First-principles data

Calculations on the cubic HfC(100)/hexagonal ScB2(10-11) interface with r²SCAN+rVV10 yield an ideal work of separation (W_sep) of 2.21 J/m2, a shortest interatomic distance across the interface of 1.72 Å and a Φ(HfC) − Φ(ScB2) of 0.34 eV.